DFT results

According to HSE06 hybrid DFT, a (11-20)-oriented surface of Zr₂InN in R-3m (d_slab = 9.8 Å) (remark: doubtful: it includes the strain energy of another functional's geometry) has a surface energy of 1.66 J/m2.

At the rev-vdW-DF2 level, a (100)-oriented surface of Ba₂Ag₃Se₂S₂ in I4/mmm (d_slab = 9.5 Å) (remark: doubtful: it includes the strain energy of another functional's geometry) shows a surface energy of 0.56 J/m2.

At the GGA-PBEsol level, the (110) surface of TiV2 in I4/mmm (8.6 Å film) shows a surface energy of 2.35 J/m2.

According to HISS, a (11-20)-oriented surface of In₃GaPAs₃ in P3m1 (d_slab = 6.3 Å) (remark: doubtful: it includes the strain energy of another functional's geometry) has a surface energy of 0.62 J/m2.

According to r2SCAN meta-GGA, a (010)-oriented surface of ordered Zr₀.₅Ti₀.₅N in C2/m (d_slab = 4.7 Å) has a surface energy of 2.92 J/m2.

According to PET-OMAD-S (machine-learned potential), the (100) surface of LaCu2InGe in P4/nmm (8.5 Å film) has a surface energy of 1.07 J/m2.

According to r2SCAN meta-GGA, a (001)-oriented surface of NbSn₂ in I4/mmm (d_slab = 13.9 Å) has a surface energy of 1.02 J/m2.

At the optPBE-vdW level, the (11-20) surface of BaCaZn2Sn2 in P-3m1 (9.3 Å film) (remark: doubtful: it includes the strain energy of another functional's geometry) shows a surface energy of 0.69 J/m2.

At the r2SCAN meta-GGA level, a (010)-oriented surface of MgCd₂ZnO₄ in C2/m (d_slab = 7.9 Å) shows a surface energy of 1.65 J/m2.

At the MS0 level, a (100)-oriented surface of Zr₄N₅ in I4/m (d_slab = 7.2 Å) (remark: doubtful: it includes the strain energy of another functional's geometry) shows a surface energy of 1.40 J/m2.

According to PET-OMat-S+D3(BJ) (machine-learned potential), a (10-10)-oriented surface of SrThCl₆ in R-3 (d_slab = 5.9 Å) has a surface energy of 0.17 J/m2.

According to PBEsol+D3(BJ), the (010) surface of Au5Ag in Cmmm (12.4 Å film) (remark: doubtful: it includes the strain energy of another functional's geometry) has a surface energy of 2.07 J/m2.

According to GGA-PBEsol, a (010)-oriented surface of BiInSe₃ in Pnma (d_slab = 8.2 Å) has a surface energy of 0.34 J/m2.

At the r2SCAN meta-GGA level, a (100)-oriented surface of LaAgO in P4/nmm (d_slab = 10.0 Å) shows a surface energy of 0.75 J/m2.

According to PET-MAD-S 1.6 (machine-learned potential), a (001)-oriented surface of Sc₄ZrN₄ in I4/m (d_slab = 8.9 Å) has a surface energy of 1.49 J/m2.

At the PET-OMat-S (machine-learned potential) level, the (100) surface of GdCo2B2C in I4/mmm (3.5 Å film) shows a surface energy of 2.13 J/m2.